Computed values

compound	symmetry	case	functional	result
Ca3SnS4	Pm-3m	(210) surface	DFT (r2SCAN)	surface energy 0.62 J/m2
ordered PdTe₁.₅S₀.₅	P6₃/mmc, hexagonal	-	r2SCAN+rVV10	shear modulus 24 GPa; Young's modulus 65 GPa
HfW₈Al	C2/m, monoclinic	-	DFT (r2SCAN)	net magnetic moment 0.00 μB/atom
AgCd₂As₆	I2₁2₁2₁, orthorhombic	-	DFT (r2SCAN)	density 5.78 g/cm³; energy above competing phases 79 meV/atom; cohesive energy 2.49 eV/atom; states at Fermi level 0.44 per eV per atom